Within r²SCAN, HfSb2 (P4/nmm) (+6.75% [110]/[001] shear strain) is found to have a mean nearest-neighbour (NN) spacing of 2.961 Å, a smallest first-neighbour distance of hafnium of 3.002 Å and a maximum distance from Hf to its first-shell neighbors of 3.149 Å.